PbMgLa₂O₅ [Immm] by TASK → electron effective mass m* 0.54 m0
CsKNa₂Mg₄Bi₄ [I4mm] by mBJ → electron effective mass m* 0.15 m0
MgPbMn₂Te₄ [R3m] by HSE12s (remark: not the ground state) → electron effective mass m* 0.60 m0
C₁₀H₈BrAs₃O₂ [P2₁/m] by rVV10 → electron effective mass m* 3.10 m0
BaNiF₆ [R3̄m], +4.5% biaxial strain parallel to (0001) by DFT-r2SCAN (remark: doubtful) → electron effective mass m* 2.39 m0
BaSrIn4O8 [Pm] by DFT-r2SCAN → electron effective mass m* 0.32 m0
C₃H₂₀N₄Se₁₀ [Fmm2], keeping the C₃H₂₀N₄S₁₀ lattice by r²SCAN+rVV10 → electron effective mass m* 0.90 m0
SiH₃BrClF [Pnma] by DFT (LDA) (remark: doubtful) → electron effective mass m* 4.05 m0